Computed values

Q: What does r²SCAN+rVV10 give for a C atom (bonded to H and 2 C; one of 3 alike) of intact adsorbed pyridine on F-terminated α-cristobalite SiO₂(101) (4.9 F/nm²) (surface coverage 0.61 nm⁻²)?
A: The d_C-H is 1.08 Å, the shortest C-C bond distance is 1.38 Å, the longest C–C bond is 1.39 Å and the Δz above the uppermost heavy atom of the adsorbate-free surface is 2.2 Å.